Computed values

formula, system, method, remark, result
"dehydrated a-SiO₂ surface carrying free OH groups (1.4 per nm²) alongside strained, exposed Si atoms", "C atom (in C2H5; bonded to 3 H and C) of reacted AlEt3 (split into C4H10Al (on O) and C2H5 (on Si)), surface concentration Γ = 0.69 nm⁻²", HSE06 ΔSCF on r2SCAN+rVV10 geometries, "not checked against measurements; one small patch, and a learned potential made the glass; the surface is metastable, as it has a lower form; other products may be lower", core-level C 1s binding-energy shift (relative to C bonded to 3 H and C in gaseous AlEt3) 0.31 eV
bare Mo(110), "C atom (bonded to 3 H and C) of intact adsorbed BuSH, coverage 0.89 per nm²", RPBE ΔSCF on r2SCAN+rVV10 geometries, "not checked against measurements; at best metastable, as a reacted form is lower; the hole is probably overscreened in this small cell", "core-level C 1s binding-energy shift (relative to C bonded to 3 H and C in gaseous BuSH, after adding the adsorbate-free surface's work function) -1.07 eV"
hydroxyl-covered monoclinic HfO₂(-111) with OH densities of 2.3 nm⁻² (terminal) and 2.3 nm⁻² (bridging), "C atom (bonded to 3 H and N; one of 8 alike) of intact adsorbed Hf(NMe2)4, surface concentration Γ = 0.76 nm⁻²", PBEsol ΔSCF on r2SCAN+rVV10 geometries, "not checked against measurements; at best metastable, as a reacted form is lower", core-level C 1s binding-energy shift (relative to C bonded to 3 H and N in gaseous Hf(NMe2)4) -0.63 eV
"hydroxylated α-Al2O3(0001), with 15.3 bridging OH per nm²", "C atom (in C7H9Ru; bonded to H, 2 C and Ru; one of 4 alike) of the adsorbed product of the step O-H* + Ru(EtCp)2 → O-Ru(EtCp)* + EtCpH, coverage 0.73 per nm²", HSE06 ΔSCF on r2SCAN+rVV10 geometries, not checked against measurements; the product may have lower forms, "core-level C 1s binding-energy shift (relative to C bonded to H, 2 C and Ru in gaseous Ru(EtCp)2, 1.43, 1.43 and 2.18 Å from its heavy neighbours) -1.26 eV"
TiN(100) (clean surface), "C atom (bonded to 2 H, C and Al, and to Ti of the surface) of intact adsorbed AlEt3, surface concentration Γ = 0.86 nm⁻²", PBEsol ΔSCF on r2SCAN+rVV10 geometries, not checked against measurements; the hole is probably overscreened in this small cell, "core-level C 1s binding-energy shift (relative to C bonded to 2 H, C and Al in gaseous AlEt3, after adding the adsorbate-free surface's work function) -1.92 eV"
bare rutile TiO2(110), "C atom (in C2H6N; bonded to 3 H and N; one of 2 alike) of the adsorbed product of the step Hf(NMe2)4 → Hf(NMe2)3* + NMe2*, coverage 0.87 per nm²", r2SCAN ΔSCF on r2SCAN+rVV10 geometries, not checked against measurements; the product may have lower forms, core-level C 1s binding-energy shift (relative to C bonded to 3 H and N in gaseous Hf(NMe2)4) 0.24 eV; initial-state part of the C 1s shift (relative to C bonded to 3 H and N in gaseous Hf(NMe2)4) 1.60 eV; final-state (screening) part of the C 1s shift (relative to C bonded to 3 H and N in gaseous Hf(NMe2)4) -1.36 eV
"Ir(111), with a quarter layer of O in fcc hollows (2×2)", "C atom (in CO; bonded to O, and to Ir of the surface) of reacted COS (split into CO (on Ir) and S (on Ir)), coverage 0.98 per nm²", r2SCAN ΔSCF on r2SCAN+rVV10 geometries, not checked against measurements; other products may be lower, "core-level C 1s binding-energy shift (relative to C bonded to O and S in gaseous COS, after adding the adsorbate-free surface's work function) -3.59 eV; initial-state part of the C 1s shift (relative to C bonded to O and S in gaseous COS, after adding the adsorbate-free surface's work function) 0.00 eV; final-state (screening) part of the C 1s shift (relative to C bonded to O and S in gaseous COS, after adding the adsorbate-free surface's work function) -3.59 eV"
bare Si(100) p(2×2) surface with tilted dimers, "C atom (in C2H6N; bonded to 3 H and N; one of 2 alike) of reacted Ta(NMe2)5 (split into C6H18N3Ta (on Si) and 2 × C2H6N (on Si)), surface concentration Γ = 0.85 nm⁻²", PBEsol ΔSCF on r2SCAN+rVV10 geometries, not checked against measurements; other products may be lower, core-level C 1s binding-energy shift (relative to C bonded to 3 H and N in gaseous Ta(NMe2)5) -0.57 eV
"(OH + H)/AlN(10-10) (one Al-OH bond per top Al, one N-H bond per top N)", "C atom (in C6H18HfN3; bonded to 3 H and N; one of 6 alike) of the adsorbed product of the step O-H* + Hf(NMe2)4 → O-Hf(NMe2)3* + HNMe2, surface concentration Γ = 1.08 nm⁻²", PBEsol ΔSCF on r2SCAN+rVV10 geometries, "not checked against measurements; the surface is metastable, as it has a lower form; the product may have lower forms", core-level C 1s binding-energy shift (relative to C bonded to 3 H and N in gaseous Hf(NMe2)4) -1.21 eV
adsorbate-free W (110) facet, "C atom (in C2H5S; bonded to 3 H and C) of the adsorbed product of the step EtSH → SEt* + H* (EtSH dissociates at a bond to H), surface concentration Γ = 0.88 nm⁻²", r2SCAN ΔSCF on r2SCAN+rVV10 geometries, not checked against measurements; the product may have lower forms, "core-level C 1s binding-energy shift (relative to C bonded to 3 H and C in gaseous EtSH, after adding the adsorbate-free surface's work function) -0.93 eV; initial-state part of the C 1s shift (relative to C bonded to 3 H and C in gaseous EtSH, after adding the adsorbate-free surface's work function) 1.07 eV; final-state (screening) part of the C 1s shift (relative to C bonded to 3 H and C in gaseous EtSH, after adding the adsorbate-free surface's work function) -2.00 eV"
hydroxyl-covered monoclinic ZrO₂(-111) with a bridging OH density of 4.5 × 10¹⁴ cm⁻², "C atom (in C2H7NOZr; bonded to 3 H and N; one of 2 alike) of the adsorbed product of the step (O)2Zr(NMe2)2* + H2O → (O)2Zr(NMe2)(OH)* + HNMe2 (earlier: Zr(NMe2)4 binds at O-H and loses NMe2 as HNMe2, then the grafted group loses NMe2 as HNMe2 to another O-H), surface concentration Γ = 0.75 nm⁻²", HSE06 ΔSCF on r2SCAN+rVV10 geometries, not checked against measurements; the product may have lower forms, core-level C 1s binding-energy shift (relative to C bonded to 3 H and N in gaseous Zr(NMe2)4) -1.29 eV
adsorbate-free Rh (111) facet, "C atom (bonded to 3 H, and to Rh of the surface) of intact adsorbed AlMe2Cl, surface concentration Γ = 1.01 nm⁻²", PBEsol ΔSCF on r2SCAN+rVV10 geometries, "not checked against measurements; partly dissociated, with a bond stretched by over 18%; at best metastable, as a reacted form is lower", "core-level C 1s binding-energy shift (relative to C bonded to 3 H and Al in gaseous AlMe2Cl, after adding the adsorbate-free surface's work function) -1.10 eV"